Computed values

At the optB88-vdW level, TiPt₄ (No. 87) shows a near-Fermi-level density of states (DOS, window half-width ≈ 0.4 eV) of 1.119 states/eV per atom.
According to GGA-PBEsol, LaNiON (Pmmm) has a near-Fermi-level density of states (DOS, window half-width ≈ 0.4 eV) of 0.592 states/eV per atom, a max. Γ phonon freq. (computed cell) of 689.5 1/cm and a mixing enthalpy with respect to P4/mmm LaNiO₂ and P4/mmm LaNiN₂ of -39.77 meV/atom.
At the HSE level, Hf₆Sc₂In (No. 71) shows a near-Fermi-level density of states (DOS, window half-width ≈ 0.4 eV) of 0.852 states/eV per atom and a mixing enthalpy with respect to I4/mmm Sc₈In and I4/mmm Hf₈In of 31.26 meV/atom.
At the HSE level, TaNbW₂B₂ (No. 6) shows a near-Fermi-level density of states (DOS, window half-width ≈ 0.4 eV) of 0.270 states/eV per atom.
At the HSE06+D3(BJ) level, V2Se3Te (P-6m2) shows a near-Fermi-level density of states (DOS, window half-width ≈ 0.4 eV) of 0.143 states/eV per atom, a spin polarisation in the vicinity of the Fermi level of 0.28 % and a largest local spin magnetic moment μ_spin of 1.304 Bohr magnetons.
At the HISS+SOC level, Ca2AgAuCu2Si4 (C222) shows a near-Fermi-level density of states (DOS, window half-width ≈ 0.4 eV) of 0.244 states/eV per atom.
At the r2SCAN+SOC level, Ca₄Au₄BiSb₃ (No. 215) (on the lattice of Sr4Au4BiSb3) shows a near-Fermi-level density of states (DOS, window half-width ≈ 0.4 eV) of 0.110 states/eV per atom.
At the BLYP level, In3Al2GaSb6 (C2/m) shows a near-Fermi-level density of states (DOS, window half-width ≈ 0.4 eV) of 0.652 states/eV per atom.
At the v2-sregTM level, LaYIr₂Al (No. 5) shows a near-Fermi-level density of states (DOS, window half-width ≈ 0.4 eV) of 0.609 states/eV per atom.
According to HSE12s, YNiAl₂ (No. 123) has a near-Fermi-level density of states (DOS, window half-width ≈ 0.4 eV) of 0.505 states/eV per atom.
According to vdW-DF2, Sc₂ZrInO (No. 123) has a near-Fermi-level density of states (DOS, window half-width ≈ 0.4 eV) of 0.845 states/eV per atom.
According to HSE, Mo2N (Pmmn) has a near-Fermi-level density of states (DOS, window half-width ≈ 0.4 eV) of 0.290 states/eV per atom.
At the DFT-LDA level, TaMo₃ (No. 71) shows a near-Fermi-level density of states (DOS, window half-width ≈ 0.4 eV) of 0.517 states/eV per atom.
According to r²SCAN, RuAl2 (P4/mmm) has a near-Fermi-level density of states (DOS, window half-width ≈ 0.4 eV) of 0.372 states/eV per atom and a max. Γ phonon freq. (computed cell) of 411.2 1/cm.
According to DFT-LDA, La5YAu4Cd2 (I4mm) (on the lattice of La5YAu4Zn2) has a near-Fermi-level density of states (DOS, window half-width ≈ 0.4 eV) of 0.938 states/eV per atom.
At the HSE06+D3(BJ) level, NbMo₃Se₈ (No. 187) shows a near-Fermi-level density of states (DOS, window half-width ≈ 0.4 eV) of 0.175 states/eV per atom, a Voigt–Reuss–Hill shear modulus of 48.00 GPa, a Hill-averaged Young's modulus of 116.1 GPa, an elastic constant C11 of 204.8 GPa, an elastic constant C12 of 51.49 GPa and an elastic constant C13 of 15.81 GPa.
At the mBEEF level, RuIr3 (Fmmm) shows a near-Fermi-level density of states (DOS, window half-width ≈ 0.4 eV) of 0.849 states/eV per atom.
At the HISS level, Ta2NbC3 (Amm2) shows a near-Fermi-level density of states (DOS, window half-width ≈ 0.4 eV) of 0.512 states/eV per atom.
At the GGA-PBEsol level, TiTa2W3N6 (P3m1) shows a near-Fermi-level density of states (DOS, window half-width ≈ 0.4 eV) of 0.374 states/eV per atom, a Voigt–Reuss–Hill shear modulus of 199.6 GPa, a Hill-averaged Young's modulus of 506.6 GPa, an elastic constant C11 of 653.5 GPa, an elastic constant C12 of 184.4 GPa and an elastic constant C13 of 220.9 GPa.
At the OFR2 level, TaIr5 (P2/m) shows a near-Fermi-level density of states (DOS, window half-width ≈ 0.4 eV) of 0.676 states/eV per atom.
According to GGA-PBEsol, VRhIn (No. 129) (remark: doubtful) has a near-Fermi-level density of states (DOS, window half-width ≈ 0.4 eV) of 0.759 states/eV per atom.
At the DFT-LDA level, Ag₃Cd₂BiO₆ (No. 12) (-3% biaxial strain in the (010) plane, other dimensions held) shows a near-Fermi-level density of states (DOS, window half-width ≈ 0.4 eV) of 0.221 states/eV per atom, a strain energy per atom of 28.41 meV/atom and an average in-plane stress (tensile positive) of -10.69 GPa.
At the r²SCAN level, CdSnBi₂ (No. 122) shows a near-Fermi-level density of states (DOS, window half-width ≈ 0.4 eV) of 0.113 states/eV per atom.
At the DFT-LDA level, VTaNbC₃ (No. 99) shows a near-Fermi-level density of states (DOS, window half-width ≈ 0.4 eV) of 0.442 states/eV per atom.